* baddeleyite-type HfO2, Li_Hf, charge state -3, C1 symmetry: HSE06 at r2SCAN's lattice smallest bond length r(Li–O) at the defect centre 1.920 Å
* Fe monomer on Zn(0001): RPBE (remark: the same calculation in r2SCAN+rVV10 missed its lab check on barriers) hopping barrier along the easiest diffusion direction 0.150 eV, energy barrier for the exchange mechanism with a surface atom 0.505 eV
* amorphous In-Ga-Zn-O (In:Ga:Zn = 10:1:1), In atom (bonded to 5 O at 2.02 to 2.36 Å), defect-free quenched configuration #7: r2SCAN (remark: such values missed their lab check, which had only other elements; a learned potential made the glass) indium-115 quadrupolar coupling C_Q 310 MHz, asymmetry ηQ of the quadrupole coupling tensor 0.81
* amorphous In-Ga-Zn oxide (In:Ga:Zn = 2:1:2), O atom (bonded to 1 In and 3 Zn; 3.51 Å from the defect) at interstitial H (charge -1; as a hydroxyl; nearest metals Zn at 2.4 Å, Zn at 2.5 Å, In at 2.7 Å, In at 2.9 Å and In at 3.0 Å): HSE06 on r2SCAN geometries (remark: such values missed their lab check; a learned potential made the glass; it may ionize in a larger cell; metals trap two of the electrons, and in HSE06 such forms are almost never as stable as charge +1; includes a lasting rearrangement of the glass) C_Q (e²qQ/h) of ¹⁷O 2.91 MHz